Computed values

HSE06 ΔSCF on r2SCAN geometries predicts that an O atom (neighbours Ga at 1.85 Å (which has 5 O), In at 2.18 Å (6 O), In at 2.27 Å (6 O), In at 2.45 Å (4 O); 2.81 Å from the defect) at interstitial H (charge -1; as H on metal; nearest metals In at 1.8 Å, Zn at 2.0 Å, Ga at 2.9 Å, Ga at 3.0 Å and Ga at 3.2 Å) in amorphous form of InGaZnO4 (remark: not checked against measurements; a learned potential made the glass; usually not the lowest form at this charge; includes a lasting rearrangement of the glass; without the cell's charged background, about 0.2 eV higher per unit of positive charge) has an O 1s core-level binding energy shift relative to the O average in the defect-free film of -0.03 eV.